| Formula | System | Theory | Remark | Lattice thermal conductivity κ$_{L}$ (300 K, 1e17 defects/cm³) [W/mK] | Lattice thermal conductivity (LTC) with 1 × 10^18 defects/cm^3 at T = 300 K [W/mK] | κ$_{L}$ at 300 K with 1 × 10¹⁹ defects/cm³ [W/mK] | κ$_{L}$ at 300 K with 1 × 10²⁰ defects/cm³ [W/mK] | 300 K lattice thermal conductivity at a defect density of 1E21 cm-3 [W/mK] |
|---|---|---|---|---|---|---|---|---|
| β-silicon carbide | Co$_{\mathrm{Si}}$, charge +1, no free-carrier scattering | r²SCAN + T-matrix and Boltzmann transport | this method missed its lab check on dopants that give free carriers; the defect's scattering is probably a little low; may not be converged in the phonon mesh | 504 | 495 | 434 | 275 | 131 |